HSE06 gives a germanium dopant on a gallium site neighboring a missing gallium atom in Ga1 N1 (charge -1, spin 1/2, about Cs symmetry, nucleus: Ga with 4 N at 1.92 to 1.98 Å, 1.92 Å from the atom with the most spin, mean of 2 alike) an e²qQ/h for ⁶⁹Ga of 16.7 MHz, an EFG asymmetry parameter η of 0.14, a Voronoi atomic spin population ρ of -0.006 electrons, a s-orbital spin population in the atom's PAW sphere of -0.006 electrons, a local p-channel spin population (PAW-sphere projection) of -0.012 electrons and a Nd↑ − Nd↓ in the atom's PAW sphere of 0.008 electrons.